First-principles data

crystal & symmetry & case & theory & remark & result \\
\hline
clean InP(110) surface after uptake of 2.0 O atoms/nm² & - & 1.47 nm^2 surface supercell & r²SCAN+rVV10 & a rebuilt layer, which a real surface needn't reach & mean Bader charge before the modification (surface In bonded to 2 O of the added atoms) 0.87 e; mean Bader charge after the modification (surface In bonded to 2 O of the added atoms) 1.34 e; mean length of the intact back bonds to P before the modification (surface In bonded to 2 O of the added atoms) 2.514 Å; mean length of the intact back bonds to P after the modification (surface In bonded to 2 O of the added atoms) 2.559 Å \\
ZrO2:Ti (12.5 cat%) in the monoclinic P21/c phase & - & epitaxially strained to the (111) plane of the polar phase at +2% biaxial strain, in its own lowest-energy orientation, single Zr28Ti4O64 SQS & HSE06 on r²SCAN+rVV10 geometries & not checked against measurements; the polar phase is strongly distorted & energy relative to the polar Pca21 film 1.8 meV per formula unit \\
theta-Al2O3 & C2/m & Ga on Al's site next to a vacancy of O, charge -1, spin 1/2, on the Al site with 4 O at a mean 1.77 Å and the O site with 3 Al at a mean 1.79 Å, about C1 symmetry, nucleus: Al with 5 O at 1.89 to 2.05 Å, with the most spin & PBEsol on HSE06 geometries & - & net spin on the atom (in its Voronoi cell) 0.243 electrons \\
Mg solute at a symmetric Σ11 (113)/[1-10] tilt boundary in BCC Mo & - & dopant on Mo site, 3.04 dopant atoms/nm² & PBEsol + Landauer transport & the same calculation in r2SCAN missed its lab check on pure metals' clean boundaries; may not be converged & specific resistance added to the clean boundary's 0.182 fΩ m²; specific resistance 0.998 fΩ m²; mean electron reflection probability 55.7 %; Landauer conductance per area 0.5576 ×10¹⁵ S/m² \\